Simulation summary

With ωB97X-D3(BJ), we obtain for the gas-phase abstraction Ga(CH3)3 + Br → Ga(CH2)(CH3)2 + HBr a charge on Ga in the first product from Hirshfeld population analysis of 0.49 e, a length of the newly formed Br–H bond in the second product of 1.42 Å, a Mayer's bond order for the new bromine-hydrogen bond in the second-listed product of 0.99 and a charge on the bromine centre in the second product by Hirshfeld partitioning of -0.10 e.